the OH⁺ + MoO(OH) + 2e⁻ fragmentation channel of gas-phase MoO(OH)₂ under electron impact was studied in B2GP-PLYP-D3(BJ)//ωB97X-D3(BJ) (remark: not checked against measurements; a ground state's spin is unsure), where its thermochemical threshold at 0 K equals 17.32 eV.
Within transition-state theory with Eckart tunneling on ωB97M-V//ωB97X-D3(BJ), the gas-phase protolysis MoH2Cp2 + HCOOH → MoH2(HCOO)Cp + CpH (remark: this method missed its lab check on rates; needs a change of spin, so may be far slower) is found to have a log10 of the singlet-channel high-pressure limiting rate coefficient in cm³ molecule⁻¹ s⁻¹ at 100 °C of -35.3, a log10 of the singlet-channel high-pressure limiting rate coefficient in cm³ molecule⁻¹ s⁻¹ at 200 °C of -30.9, a log10 of the singlet-channel high-pressure limiting rate coefficient in cm³ molecule⁻¹ s⁻¹ at 300 °C of -28.0 and a log10 of the singlet-channel high-pressure limiting rate coefficient in cm³ molecule⁻¹ s⁻¹ at 400 °C of -25.9.
a short-circuited W(110)/Hf₀.₅Zr₀.₅O₂(001)/W(110) capacitor with a polar Pca2_1 film (8 cation planes thick, ordered alloy, bcc W strained to fit the film, abrupt single-domain model, polarization counted from cubic fluorite, with 1/2 O added for each outermost cation at its top interface, polarized away from the top interface, at the interface that the polarization points toward) was studied in r2SCAN+rVV10 (remark: not checked against measurements), where its areal density of contacts between oxygen in the film and tungsten in the electrode equals 8.8 per nm², its length of the shortest contact between oxygen in the film and tungsten in the electrode equals 2.02 angstrom, its average O(film)–W(electrode) contact distance equals 2.09 angstrom, its areal density of contacts between zirconium in the film and tungsten in the electrode equals 15.1 per nm², its length of the shortest contact between zirconium in the film and tungsten in the electrode equals 2.82 angstrom and its average Zr(film)–W(electrode) contact distance equals 3.26 angstrom.
gaseous Mo(OH)4 (name: tetrahydroxomolybdenum) was studied in ωB97M-V//ωB97X-D3(BJ), where its spin multiplicity of the ground state equals 3.
the gas-phase electron-impact dissociative ionization SeF₂ + e⁻ → F⁺ + SeF + 2e⁻ was studied in r2SCAN-D4//ωB97X-D3(BJ) (remark: not checked against measurements), where its thermochemical threshold at 0 K equals 21.09 eV.
Within rev-vdW-DF2, the surface reaction CHCHCC(C)O(ads) + O(ads) → CCHCC(C)O(ads) + OH(ads) on Ir(211) (remark: not checked against measurements) is found to have a reaction energy with each species adsorbed separately of 0.26 eV.
Within LAK on r2SCAN geometries, an O atom (bonded to 2 In and 1 Zn; 3.50 Å from the defect) at an O vacancy (charge 0; the missing O was bonded to 2 In and 1 Ga; nearest metals Ga at 1.2 Å, In at 1.8 Å, In at 2.6 Å, Ga at 3.3 Å and Zn at 3.6 Å) in underdense amorphous InGaZnO₄ of density 5.53 g/cm³ (remark: such values missed their lab check; a learned potential made the glass) is found to have a C_Q(¹⁷O) of 3.67 MHz.
Within r2SCAN-D4/SMD//B3LYP-D4, Si–Ge bond cleavage in SiH₂(GeH₃)-GeH₃ (a cluster model of SiGe) by NH₃ in aqueous solution (3 further explicit waters, etchant at 1 mol/L, direct path with no adduct) (remark: this method missed its lab check; ωB97M-V's barriers for Ge and SiGe are far above those from measured etch rates) is found to have an effective activation Gibbs energy at 25 °C (maximum rise above the lowest preceding minimum, reactants included) of 122.7 kJ/mol and a lg(k/s⁻¹) per bond from Eyring theory at 25 °C and c(etchant) = 1 mol/L of -8.7.
the gas-phase ion-pair dissociation e⁻ + GaCl(OH₂) → Ga(OH₂)⁺ + Cl⁻ + e⁻ was studied in PBE0-D3(BJ)//ωB97X-D3(BJ) (remark: not checked against measurements), where its thermochemical threshold at 0 K equals 6.47 eV.
Within rev-vdW-DF2//r2SCAN+rVV10, the reaction GeH4(g) → GeH3* + H* (dissociative adsorption) at the two atoms of one dimer (bare Ge and bare Ge) on clean Ge(001)-(2×1) under −3.0% biaxial strain (2.41 nm² cell) (remark: r2SCAN+rVV10 missed its lab check on barriers) is found to have an activation energy from the adsorbed state of 0.73 eV, a ΔETS with reactants at infinite separation as reference of 0.45 eV, a reverse barrier height Eb,rev of 1.73 eV and an overall activation energy, largest rise from any state to a later one of 0.73 eV.
The band of the O-H stretch of OH bonded to Hf and Si (one mode per cell) at the reacting site before the step O-H* + (O)2HfCl2* → (O)3HfCl* + HCl (earlier: HfCl4 binds at O-H and loses Cl as HCl, then the grafted group loses Cl as HCl to another O-H) on a-SiO₂ surface at a coverage of 4.1 OH/nm² (1.5 nm² cell) was studied in PBEsol (remark: such values missed their lab check in r2SCAN+rVV10; one small patch, and a learned potential made the glass), where its harmonic vibrational frequency equals 3455 1/cm.
an extra Sb atom in porous organosilicate glass (SiCOH) with two methyl groups to three Si (Fermi level at mid-gap) was studied in DD-PBE0 on r2SCAN geometries (remark: not checked against measurements; the glass is a bond-switching model), where its minimum-energy charge state q equals 0.00 e.
An unsupported 1.12-nm-thick nanosheet with (110) faces, made of cubic Mo in Im-3m, No. 229 (5 atomic layers, with 7.1 H atoms/nm² adsorbed in an ordered layer on the top face) was studied in PBEsol on rescaled r2SCAN geometries (remark: this method missed its lab check on elements' work functions), where its (Φ_top + Φ_bottom)/2 equals 4.65 eV.
Within TASK, an O vacancy near the interface of amorphous Al2O3 on amorphous InGaZnO4 (5.1 Å into the amorphous Al2O3 from interface 1) (remark: one site in one model; shallow levels aren't counted; a nearby site is lower; a lower state of another sort isn't counted; a lower structure may be missing) is found to have a most stable charge state over the full EF range of the a-InGaZnO₄ bandgap of 2 e.
I atom transfer from adsorbed SiF₂I₂ to the Si-terminated CoSi₂(111) surface, leaving SiF₂I* was studied in harmonic transition-state theory on RPBE//rev-vdW-DF2, where its lg(k_rev/s⁻¹) at 300 °C, site-normalised, unit coverages equals -1.9 and its common logarithm of the reaction probability per molecule striking the surface from the gas at 300 °C equals -12.8.
Within PBEsol ΔSCF on r2SCAN geometries, a vacancy–Ga defect pair (V_O–Ga_In) in bixbyite In₂O₃ (charge +2, on the In site with 6 O at 2.13 to 2.23 Å, atom: In with 5 O at 2.10 to 2.16 Å, 2.4 Å from the defect) (remark: such values missed their lab check, which had only other elements) is found to have an In 3d binding energy shift with respect to the corresponding site in the pristine bulk of 1.07 eV and an In 3d binding energy minus its site-averaged value in the defect-free lattice of 1.03 eV.